First-principles data

| Formula | System | Theory | Remark | Result |
|---|---|---|---|---|
| bare W(110) | reaction Hf(NEtMe)4 → C12H31HfN4* + H* (by C-H scission; Hf(NEtMe)4 = tetrakis(ethylmethylamido)hafnium) at a full inhibitor layer of ethanol (bound by EtOH → C2H5O* + ½ H2; 6.7 per nm²), less one molecule per cell,, 1.48 nm² cell | r²SCAN+rVV10 | the reference layer relaxed to a lower form | Bader charge of the reacting C atom at the transition state -0.24 e; Bader charge of the reacting H atom at the transition state -0.20 e |
| clean (0001) surface of ruthenium | reaction IMe → C5H7N2* + H* (by C-H scission; IMe = 1,3-dimethylimidazol-2-ylidene), cell footprint 1.01 nm² | r²SCAN+rVV10 | - | Bader charge of the reacting C atom at the transition state 0.20 e; Bader charge of the reacting H atom at the transition state -0.01 e |
| clean (110) surface of molybdenum | reaction Mo(cht)(CO)3 → Mo(cht)(CO)2* + CO* (Mo(cht)(CO)3 = tricarbonyl(cycloheptatriene)molybdenum) at a full inhibitor layer of 3-hexyne (bound by hexyne → C6H9* + ½ H2; 3.3 per nm²), cell footprint 1.54 nm² | r²SCAN+rVV10 | a spectator ligand has slipped on or left its metal; an unconfirmed saddle | Bader charge of the reacting C atom at the transition state -0.09 e |
| stepped (000-1) surface of 4H-SiC (bilayer step height), all other surface sites capped by H | reaction H(g) + CH3* → CH2* + H2(g) (abstraction by a radical) at a surface Si atom at a step's edge, H on an adjacent Si, 2.62 nm² surface cell | r²SCAN+rVV10 | - | Bader charge of the reacting C atom at the transition state -0.80 e |
| clean (111) surface of copper | reaction [C4H6O2]H* + RuO4 → [C4H6O2]ORuO2(OH)* at a full inhibitor layer of butanoic acid (bound by nPrCOOH → C4H7O2* + ½ H2; 6.1 per nm²), cell footprint 1.48 nm² | r²SCAN+rVV10 | an unconfirmed saddle | Bader charge of the reacting C atom at the transition state -0.09 e; Bader charge of the reacting H atom at the transition state 0.45 e |